revTPSS gives C substituting for As (site 2 of 3) in InAl5As6 (P-4m2) (1 in 12) (remark: doubtful) a M_tot per cell of 0.251 μ_B and a maximum atom-resolved spin moment of 0.042 μ_B.
HSE06 hybrid DFT gives a neutral platinum antisite on the iron site in tetragonal MnFe2PtNi12 (I4/mmm) (32-atom cell) a M_tot per cell of 38.63 μ_B and a maximum atom-resolved spin moment of 3.976 μ_B.
rev-vdW-DF2 gives C substituting for O (site 3 of 3) in In2Si2O7 (C2/m) (1 in 28) a M_tot per cell of 2 μ_B and a maximum atom-resolved spin moment of 0.750 μ_B.
DFT-LDA predicts that a neutral arsenic antisite on the sulfur site (site 4 of 4) in orthorhombic CuPbAsS3 (Pmn21) (24-atom cell) (remark: doubtful: the moment doesn't fit the electron count, so bands are partly filled on this k-mesh) has a M_tot per cell of 0.884 μ_B and a maximum atom-resolved spin moment of 0.320 μ_B.
r²SCAN+rVV10 gives a neutral Co-on-Al antisite in Hf3RhCoCuAl3 (P-6) (27-atom cell) (remark: doubtful: the cells may be in different spin or electronic states, so their differences needn't come from the stated change) a M_tot per cell of 2.807 μ_B.
vdW-DF-C09 gives arsenic replacing selenium (site 2 of 3) in monoclinic BaSrGeSe4 (P21/m) (1 in 16) a M_tot per cell of 0.986 μ_B and a maximum atom-resolved spin moment of 0.627 μ_B.
r²SCAN+rVV10 gives Ni substituting for Al in ZnAl2O4 spinel (Fd-3m) (1 in 16) a M_tot per cell of 1 μ_B and a maximum atom-resolved spin moment of 0.953 μ_B.
DFT (PBEsol) predicts that tellurium replacing phosphorus in a sheet of RhPCl2 (1 in 9) (remark: doubtful: the cell isn't fully relaxed) has a M_tot per cell of 0.983 μ_B and a maximum atom-resolved spin moment of 0.211 μ_B.
SCAN+rVV10 gives a neutral I vacancy (site 2 of 2) in AgI (P63mc) (32-atom cell) (remark: doubtful: the moment doesn't fit the electron count, so bands are partly filled on this k-mesh) a M_tot per cell of 0.778 μ_B and a maximum atom-resolved spin moment of 0.071 μ_B.
TM predicts that phosphorus replacing selenium (5-fold site) in orthorhombic barium triselenide (Cmcm) (1 in 24) has a M_tot per cell of 1 μ_B and a maximum atom-resolved spin moment of 0.250 μ_B.
r²SCAN+D3(BJ) gives titanium replacing scandium (site 2 of 2) in rhombohedral Sc2CdSnO6 (R3) (1 in 8) a M_tot per cell of 0.926 μ_B and a maximum atom-resolved spin moment of 0.689 μ_B.
r2SCAN meta-GGA gives lead replacing tantalum (3-fold site) in hexagonal perovskite Ba5Ta4O15 (1 in 4) a M_tot per cell of 1 μ_B and a maximum atom-resolved spin moment of 0.341 μ_B.
DFT (PBEsol) gives a neutral cesium interstitial in trigonal CsHgAlF6 (P312) (27-atom cell) a M_tot per cell of 1 μ_B and a maximum atom-resolved spin moment of 0.334 μ_B.
r2SCAN meta-GGA gives Zn substituting for B (site 2 of 5) in Al2B5N7 (R3m) (5% Zn) a M_tot per cell of 1 μ_B and a maximum atom-resolved spin moment of 0.193 μ_B.
DFT (PBEsol) predicts that a neutral nitrogen interstitial in monoclinic Li4Ca3Si2N6 (C2/m) (30-atom cell) has a M_tot per cell of 1 μ_B and a maximum atom-resolved spin moment of 0.212 μ_B.
DFT-LDA predicts that a neutral oxygen vacancy (3-fold site) in rhombohedral CaNi2P2O8 (R-3) (52-atom cell) has a M_tot per cell of 0.000 μ_B and a maximum atom-resolved spin moment of 1.536 μ_B.